At the BSE on r2SCAN level, Ba3PbCl4F4 (P4mm, no. 99) shows a linear dichroism of the Cl K edge of 0.16 Mb and a depth of the Cl K edge's first peak under the conduction band by the Bethe-Salpeter equation of 1.3 eV.